First-principles data

hexagonal diamond Si in P63/mmc; DFT (LDA); lowest ω$_{opt}$(Γ) (< 0 if imaginary): 93.98 1/cm